Computed values

When Cs2RbMnO4 in Imm2 is calculated with DFT (PBEsol) (remark: doubtful), the directionally averaged hole effective mass (harmonic mean) is 4.748 m_0.
We ran LAK on KHI2 in I4/mcm (remark: doubtful) and found that its directionally averaged hole effective mass (harmonic mean) is 0.817 m_0.
We ran HISS on Ca6S5 in C2/m, no. 12 (remark: doubtful) and found that its directionally averaged hole effective mass (harmonic mean) is 1.964 m_0.
When Ge2BiSbSe5 in Cm, no. 8 is calculated with r2SCAN meta-GGA, the directionally averaged hole effective mass (harmonic mean) is 0.346 m_0.
When MgHgGa2Al2S6Se2 in P1 is calculated with r2SCAN meta-GGA (remark: doubtful), the directionally averaged hole effective mass (harmonic mean) is 0.572 m_0.
We ran SOGGA on Sb5As3Se12 in Pm and found that its directionally averaged hole effective mass (harmonic mean) is 0.587 m_0.
When ThOI2 in R3m, no. 160 is calculated with TASK, the directionally averaged hole effective mass (harmonic mean) is 0.572 m_0.
When Ba2AuP in R-3m, no. 166 is calculated with WC (remark: doubtful), the directionally averaged hole effective mass (harmonic mean) is 1.056 m_0.
We ran r2SCAN meta-GGA on Mg4SnSe5 in Imm2, no. 44 (remark: doubtful) and found that its directionally averaged hole effective mass (harmonic mean) is 2.475 m_0.
When Zn2C2P3N in Cc, no. 9 is calculated with DFT (PBEsol), the directionally averaged hole effective mass (harmonic mean) is 0.796 m_0 and the energy of mixing ΔE_mix (reference states: ZnCN2 and ZnCP2, both in space group I-42d) is 7.934 meV atom⁻¹.
We ran r2SCAN meta-GGA on Pb4Cd2Se5Te in P-3m1, no. 164 and found that its directionally averaged hole effective mass (harmonic mean) is 0.236 m_0.
When InAl3P3Sb in R3m, no. 160 is calculated with DFT-LDA, the directionally averaged hole effective mass (harmonic mean) is 0.255 m_0.
When HgAlSCl in P3m1, no. 156 is calculated with DFT (PBEsol) (remark: doubtful: it relaxed to a cell whose proportions differ from the given one's by over 8%), the directionally averaged hole effective mass (harmonic mean) is 0.588 m_0, the Voigt–Reuss–Hill shear modulus is 8.67 GPa, the isotropic Young's modulus in the Voigt–Reuss–Hill (VRH) scheme is 22.00 GPa, the single-crystal elastic constant C11 is 58.51 GPa and the single-crystal elastic constant C12 is 17.52 GPa.
When Au3VSe4 in P-43m, no. 215 is calculated with DFT (PBEsol), the directionally averaged hole effective mass (harmonic mean) is 0.379 m_0.
When Cd2Hg2ZnS5 in Cm, no. 8 is calculated with r2SCAN meta-GGA, the directionally averaged hole effective mass (harmonic mean) is 0.261 m_0.
When BaSn2O3 in Imma, no. 74 is calculated with DFT (PBEsol), the directionally averaged hole effective mass (harmonic mean) is 0.338 m_0.
When RuAsSe in P21 is calculated with DFT-LDA, the directionally averaged hole effective mass (harmonic mean) is 0.824 m_0.
We ran r²SCAN+D3(BJ) on a 2D slab of InGa5Te4S2 in Cm, no. 8 (2 layers) and found that its directionally averaged hole effective mass (harmonic mean) is 1.677 m_0.
We ran N12 on Ca2Al2O5 in Ima2, no. 46 (remark: doubtful) and found that its directionally averaged hole effective mass (harmonic mean) is 1.347 m_0.
When Ba3Sr3BiSb2Cl3 in Cm, no. 8 is calculated with DFT-LDA, the directionally averaged hole effective mass (harmonic mean) is 0.452 m_0.
We ran rVV10 on a 2D slab of ScOBr in Pmmn, no. 59 (3 layers) and found that its directionally averaged hole effective mass (harmonic mean) is 1.130 m_0.
We ran r²SCAN+D3(BJ) on a 2D slab of ScBi2SbSe6 in Cm, no. 8 (1 layer) and found that its directionally averaged hole effective mass (harmonic mean) is 0.716 m_0.
We ran r2SCAN meta-GGA on Ac4Ag4O4SeS3 in I4mm, no. 107 and found that its directionally averaged hole effective mass (harmonic mean) is 0.563 m_0.
When SrCaNCl in R3m, no. 160 is calculated with r2SCAN meta-GGA (remark: doubtful), the directionally averaged hole effective mass (harmonic mean) is 2.817 m_0.
When CaAu2GeS2Se2 in C2, no. 5 is calculated with DFT (PBEsol), the directionally averaged hole effective mass (harmonic mean) is 0.570 m_0.
When a 2D slab of CdHgTe2 in P2_1/c, no. 14 (2 layers) is calculated with rVV10 (remark: doubtful), the directionally averaged hole effective mass (harmonic mean) is 0.246 m_0.
We ran r²SCAN+D3(BJ) on a 2D slab of YPSe4 in P-1, no. 2 (2 layers) (remark: doubtful) and found that its directionally averaged hole effective mass (harmonic mean) is 1.758 m_0.
We ran r2SCAN meta-GGA on Ru4Si3Ge3 in C222, no. 21 and found that its directionally averaged hole effective mass (harmonic mean) is 0.296 m_0 and its energy of mixing ΔE_mix (reference states: Ru2Ge3 and Ru2Si3, both in space group P-4c2) is 23.94 meV atom⁻¹.
When KNaGe2As2 in P3m1, no. 156 is calculated with LAK, the directionally averaged hole effective mass (harmonic mean) is 0.335 m_0.
When Sr3CoC3P3 in P6_3/m, no. 176 is calculated with DFT (PBEsol) (remark: doubtful: the gap is so narrow that the bands may be inverted), the directionally averaged hole effective mass (harmonic mean) is 0.629 m_0.
When CdTaNbO6 in Cm, no. 8 is calculated with MS-PBEl (remark: doubtful), the directionally averaged hole effective mass (harmonic mean) is 1.283 m_0.
When Mo3S5Te in Cm is calculated with r²SCAN-L, the directionally averaged hole effective mass (harmonic mean) is 1.001 m_0.